compound	symmetry	theory	average interlayer distance d [Å]
ordered SnS0.5Se0.5	P2_1/m	rev-vdW-DF2	11.45